{"compound": "InGaZnO4 quenched into the amorphous state at 270 K ps⁻¹", "system": "Zn atom (bonded to 4 O; 3.38 Å from the defect) at an O vacancy holding one H (charge +1; as H on metal; the missing O was bonded to 1 In, 1 Ga and 2 Zn; nearest metals Ga at 1.9 Å, Zn at 2.0 Å, In at 2.1 Å, Zn at 2.6 Å and Ga at 3.5 Å)", "method": "r2SCAN", "remark": "not checked against measurements; a learned potential made the glass; without the cell's charged background, about 0.2 eV higher per unit of positive charge; with the core hole its sign may differ", "initial-state Zn 1s binding-energy shift (relative to its element's mean in the defect-free film) [eV]": 0.28, "initial-state Zn 1s binding-energy shift (relative to the same atom without the defect) [eV]": -0.03}
{"compound": "Al(C2H5)F on Al-terminated RuAl(100)", "method": "rev-vdW-DF2", "net Bader charge on the adsorbate [e]": 0.25, "work function change on adsorption (one adsorbate per 1.07 nm²) [eV]": 0.08, "highest harmonic wavenumber of the adsorbate [cm-1]": 2964}
{"compound": "gas-phase dissociative electron attachment e⁻ + GeMe3F → GeMe2F⁻ + CH3", "method": "B2GP-PLYP-D3(BJ)//ωB97X-D3(BJ)", "remark": "not checked against measurements", "thermochemical threshold energy at 0 K [eV]": 1.74}
{"compound": "interstitial H at the coincidence interface of NiAl(110) with Si-terminated 3C-SiC(111)", "system": "most stable site, one solute atom per 1.16 nm², matched at 10:14 surface cells, rotated by 10.9°, SiC strained by 1.4% and -0.6%", "method": "r2SCAN", "remark": "an idealized interface, with no sites tried inside the SiC", "shortest H-Ni distance from the solute [Å]": 1.50, "shortest H-Si distance from the solute [Å]": 1.99, "shortest H-Al distance from the solute [Å]": 2.06, "Bader charge of the H solute [e]": -0.45, "Voronoi volume of the H solute [Å³]": 8.9}
{"compound": "the reaction SiH2N(C(CH3)(NCH(CH3)2))(CH(CH3)2)* → SiHN(C(CH3)(NCH(CH3)2))(CH(CH3)2)* + H* on Si-terminated NiSi2(111)", "method": "rev-vdW-DF2", "remark": "not checked against measurements", "reaction energy (each species adsorbed separately) [eV]": 0.03}
{"compound": "fluorinated anatase TiO2 (101) slab with 10.3 F atoms per square nanometre", "system": "reaction Ti* + 4 F* + 3 Hacac(g) → Ti vacancy + TiF(acac)3(g) + 3 HF(g) at a top Ti atom (originally bonded to 4 O and 2 F), 1.16 nm² cell", "method": "ωB97M-V//r2SCAN+rVV10", "remark": "r2SCAN+rVV10 missed its lab check on which materials etch", "overall reaction energy per atom removed [eV]": 4.26}
{"compound": "Si dangling bond (two Si and one O back bonds) near the interface of HfO2 on Si(001) with a SiO2 interlayer", "system": "0.5 Å into the Si from interface 4, the lower (001) face of Si against SiO2, total charge 0, reaction: Si-H + H2O → Si-OH + H2", "method": "r2SCAN", "remark": "one path at one site in one model; more than one step, with one saddle converged; not checked against measurements", "energy of the transition state relative to the neutral passivated site alone and H2O in the gas [eV]": 1.05}
{"compound": "substrate-free Hf0.5Zr0.5O2 film 16 cation layers thick, cut parallel to the (110) plane of the monoclinic P21/c crystal", "system": "Hf and Zr in alternate planes, bare", "method": "r2SCAN+rVV10", "remark": "not checked against measurements", "mean cation Bader charge in cation layer 13 (counted from the face with the higher vacuum level) [e]": 2.66, "mean cation Bader charge in cation layer 14 (counted from the face with the higher vacuum level) [e]": 2.66, "mean cation Bader charge in cation layer 15 (counted from the face with the higher vacuum level) [e]": 2.64, "mean cation Bader charge in cation layer 16 (counted from the face with the higher vacuum level) [e]": 2.58}